Calculated properties

formula & system & theory & remark & result \\
\hline
amorphous Ga-Zn oxide (Ga:Zn = 2:1) & O atom (neighbours Ga at 1.86 Å (which has 5 O), Ga at 1.87 Å (4 O), Ga at 1.94 Å (4 O)), defect-free, quenched sample 3, 1 eV broadening, energy scale calibrated to ZnO's measured peak & LAK with a full core hole on r2SCAN geometries & such values missed their lab check; a learned potential made the glass & photon energy at which the O K-edge absorption cross section first reaches 0.25 Mb 532.83 eV; O K-edge XAS centroid (528–548 eV) 538.92 eV; position of the 1st of 3 absorption peaks at the O K edge 535.0 eV; photon energy of O K-edge absorption peak 2 of 3 538.4 eV; O K-edge absorption peak energy (3rd of 3 peaks) 546.1 eV \\
amorphous Ga-Zn oxide (Ga:Zn = 1:5) & O atom (neighbours Zn at 1.98 Å (which has 4 O), Zn at 2.02 Å (4 O), Zn at 2.10 Å (3 O), Zn at 2.16 Å (4 O), Zn at 2.30 Å (4 O); 2.86 Å from the defect) at an O vacancy (charge 0; the missing O was bonded to 4 Zn; nearest metals Zn at 1.5 Å, Zn at 1.5 Å, Zn at 1.9 Å, Zn at 2.4 Å and Zn at 3.4 Å), 1 eV broadening, energy scale calibrated to ZnO's measured peak & r2SCAN with a full core hole & such values missed their lab check; a learned potential made the glass & photon energy at which the O K-edge absorption cross section first reaches 0.25 Mb 531.44 eV; O K-edge XAS centroid (528–548 eV) 538.42 eV; position of the 1st of 2 absorption peaks at the O K edge 534.0 eV; photon energy of O K-edge absorption peak 2 of 2 538.1 eV \\
indium zinc oxide (amorphous, 1 In per 3 Zn) & O atom (neighbours Zn at 1.97 Å (which has 4 O), Zn at 2.02 Å (4 O), Zn at 2.04 Å (4 O), In at 2.22 Å (6 O)), defect-free, quenched sample 5, 1 eV broadening, energy scale calibrated to ZnO's measured peak & LAK with a full core hole on r2SCAN geometries & such values missed their lab check; a learned potential made the glass & photon energy at which the O K-edge absorption cross section first reaches 0.25 Mb 531.93 eV; O K-edge XAS centroid (528–548 eV) 538.13 eV; position of the 1st of 2 absorption peaks at the O K edge 535.2 eV; photon energy of O K-edge absorption peak 2 of 2 545.2 eV \\
amorphous In-Ga-Zn oxide (In:Ga:Zn = 3:1:2) & O atom (neighbours Zn at 1.94 Å (which has 4 O), In at 2.16 Å (6 O), In at 2.33 Å (6 O), In at 2.34 Å (5 O)), defect-free, quenched sample 7, 1 eV broadening, energy scale calibrated to ZnO's measured peak & r2SCAN with half a core hole & such values missed their lab check; a learned potential made the glass & photon energy at which the O K-edge absorption cross section first reaches 0.25 Mb 531.51 eV; O K-edge XAS centroid (528–548 eV) 538.18 eV; position of the 1st of 2 absorption peaks at the O K edge 533.4 eV; photon energy of O K-edge absorption peak 2 of 2 537.2 eV \\
indium gallium oxide (amorphous, 1 In per 2 Ga) & O atom (neighbours Ga at 1.84 Å (which has 4 O), Ga at 1.90 Å (4 O), Ga at 1.93 Å (4 O); 3.87 Å from the defect) at an O vacancy (charge +2; the missing O was bonded to 2 In and 1 Ga; nearest metals Ga at 2.2 Å, In at 2.5 Å, Ga at 2.5 Å, In at 2.9 Å and In at 3.5 Å), 1 eV broadening, energy scale calibrated to ZnO's measured peak & r2SCAN with half a core hole & such values missed their lab check; a learned potential made the glass & photon energy at which the O K-edge absorption cross section first reaches 0.25 Mb 533.27 eV; O K-edge XAS centroid (528–548 eV) 539.28 eV; position of the 1st of 4 absorption peaks at the O K edge 535.1 eV; photon energy of O K-edge absorption peak 2 of 4 537.4 eV; O K-edge absorption peak energy (3rd of 4 peaks) 538.9 eV; O K-edge XAS peak position (4th of 4 peaks) 540.9 eV \\
amorphous In-Ga-Zn-O (In:Ga:Zn = 5:1:3) & O atom (of those within 4 Å) whose 1s level changes most at an O vacancy (charge 0) & LAK with a full core hole on r2SCAN geometries & such values missed their lab check; a learned potential made the glass; some sites may ionize in a larger cell; some sites aren't minima in HSE06 & O K-edge XAS onset energy averaged over 21 sites (at a cross section of 0.25 Mb, broadened by 1 eV, aligned to the experimental ZnO peak) 531.53 eV; lower end of the range of oxygen K-edge onsets across 21 sites (defined at 0.25 Mb, 1 eV spectral broadening, energy axis calibrated with the measured ZnO peak) 530.65 eV; highest O K-edge XAS onset energy among 21 sites (at a cross section of 0.25 Mb, broadened by 1 eV, aligned to the experimental ZnO peak) 532.44 eV; O K-edge NEXAFS onset scatter (1σ, N = 21 sites) 0.44 eV; average O K-edge XAS onset for the 6 atoms with 2 In and 1 Ga nearest neighbors (σ_abs = 0.25 Mb, 1 eV broadening, calibrated against the measured peak of ZnO) 531.68 eV; average O K-edge XAS onset for the 5 atoms with 3 In and 1 Zn nearest neighbors (σ_abs = 0.25 Mb, 1 eV broadening, calibrated against the measured peak of ZnO) 531.01 eV \\
amorphous In-Ga-Zn oxide (In:Ga:Zn = 2:3:1) & O atom (neighbours Ga at 1.85 Å (which has 4 O), Ga at 2.00 Å (5 O), In at 2.10 Å (6 O)), defect-free, quenched sample 8, 1 eV broadening, energy scale calibrated to ZnO's measured peak & r2SCAN with a full core hole & such values missed their lab check; a learned potential made the glass & photon energy at which the O K-edge absorption cross section first reaches 0.25 Mb 532.07 eV; O K-edge XAS centroid (528–548 eV) 538.85 eV; position of the 1st of 2 absorption peaks at the O K edge 534.4 eV; photon energy of O K-edge absorption peak 2 of 2 540.8 eV \\
amorphous In-Ga-Zn oxide (In:Ga:Zn = 3:1:1) & O atom (of a hydroxyl; neighbours Zn at 2.02 Å (which has 4 O), In at 2.19 Å (6 O), In at 2.35 Å (6 O); H at 0.990 Å; 0.99 Å from the defect) at interstitial H (charge +1; as a hydroxyl; nearest metals Zn at 2.3 Å, In at 2.6 Å, In at 2.6 Å, In at 2.6 Å and In at 3.0 Å), 1 eV broadening, energy scale calibrated to ZnO's measured peak & LAK with a full core hole on r2SCAN geometries & such values missed their lab check; a learned potential made the glass; the structure isn't a minimum in HSE06; includes a lasting rearrangement of the glass & photon energy at which the O K-edge absorption cross section first reaches 0.25 Mb 533.60 eV; O K-edge XAS centroid (528–548 eV) 539.19 eV; photon energy at the only peak of the oxygen K-edge X-ray absorption spectrum 537.3 eV \\
amorphous In-Ga-Zn-O (In:Ga:Zn = 1:2:1) & O atom (neighbours Zn at 1.94 Å (which has 4 O), Ga at 1.98 Å (5 O), Zn at 2.08 Å (4 O), Ga at 2.15 Å (5 O); 2.52 Å from the defect) at an O vacancy (charge +2; the missing O was bonded to 1 In and 2 Zn; nearest metals Zn at 2.0 Å, In at 2.0 Å, Zn at 2.1 Å, Ga at 3.5 Å and In at 3.7 Å), 1 eV broadening, energy scale calibrated to ZnO's measured peak & r2SCAN with a full core hole & such values missed their lab check; a learned potential made the glass; includes a lasting rearrangement of the glass & photon energy at which the O K-edge absorption cross section first reaches 0.25 Mb 532.11 eV; O K-edge XAS centroid (528–548 eV) 538.40 eV; position of the 1st of 2 absorption peaks at the O K edge 534.3 eV; photon energy of O K-edge absorption peak 2 of 2 538.0 eV \\
indium gallium oxide (amorphous, 1 In per 1 Ga) & O atom (neighbours In at 2.01 Å (which has 5 O), In at 2.04 Å (5 O), In at 2.22 Å (6 O)), defect-free, quenched sample 7, 1 eV broadening, energy scale calibrated to ZnO's measured peak & r2SCAN with a full core hole & such values missed their lab check; a learned potential made the glass & photon energy at which the O K-edge absorption cross section first reaches 0.25 Mb 530.85 eV; O K-edge XAS centroid (528–548 eV) 538.55 eV; position of the 1st of 4 absorption peaks at the O K edge 532.5 eV; photon energy of O K-edge absorption peak 2 of 4 537.0 eV; O K-edge absorption peak energy (3rd of 4 peaks) 538.8 eV; O K-edge XAS peak position (4th of 4 peaks) 544.6 eV \\
amorphous In-Ga-Zn-O (In:Ga:Zn = 1:4:1) & O atom (of a hydroxyl; neighbours Ga at 1.93 Å (which has 5 O), In at 2.30 Å (6 O); H at 0.967 Å; 0.97 Å from the defect) at interstitial H (charge +1; as a hydroxyl; nearest metals Ga at 2.4 Å, In at 2.8 Å, Ga at 2.8 Å, Ga at 3.0 Å and In at 3.1 Å), 1 eV broadening, energy scale calibrated to ZnO's measured peak & r2SCAN with a full core hole & such values missed their lab check; a learned potential made the glass & photon energy at which the O K-edge absorption cross section first reaches 0.25 Mb 533.55 eV; O K-edge XAS centroid (528–548 eV) 539.16 eV; position of the 1st of 4 absorption peaks at the O K edge 535.1 eV; photon energy of O K-edge absorption peak 2 of 4 538.5 eV; O K-edge absorption peak energy (3rd of 4 peaks) 540.2 eV; O K-edge XAS peak position (4th of 4 peaks) 546.1 eV \\
gallium zinc oxide (amorphous, 5 Ga per 1 Zn) & O atom (of a hydroxyl; neighbours Ga at 1.89 Å (which has 4 O), Zn at 2.02 Å (4 O), Zn at 2.20 Å (5 O); H at 1.007 Å; 1.01 Å from the defect) at interstitial H (charge +1; as a hydroxyl; nearest metals Ga at 2.4 Å, Zn at 2.5 Å, Zn at 2.5 Å, Ga at 2.6 Å and Ga at 2.8 Å), 1 eV broadening, energy scale calibrated to ZnO's measured peak & r2SCAN with a full core hole & such values missed their lab check; a learned potential made the glass & photon energy at which the O K-edge absorption cross section first reaches 0.25 Mb 534.31 eV; O K-edge XAS centroid (528–548 eV) 539.82 eV; position of the 1st of 3 absorption peaks at the O K edge 536.4 eV; photon energy of O K-edge absorption peak 2 of 3 539.2 eV; O K-edge absorption peak energy (3rd of 3 peaks) 540.5 eV \\